Simulation summary

bilayer with LaOI on top of W0.5Mo0.5S2 / r2SCAN+rVV10 with HSE06 band edges (remark: this method failed a lab check: barrier for holes) / VBO (W0.5Mo0.5S2 relative to LaOI): 0.935 eV
cubic LuMg(100)/cubic Sc4C3(100) interface, coincidence cell 2 / r2SCAN+rVV10 / minimum interfacial distance: 2.33 Å
interface between Cr3Si and ZnS(110) / DFT-r2SCAN / interfacial energy γ: 2.11 J/m²
LiNb2O5 (#63), compare: mixture / RPBE / V0 (RPBE): 13.11 Å³ per atom / RPBE enthalpy of formation ΔHf at 0 K: -2.402 eV/atom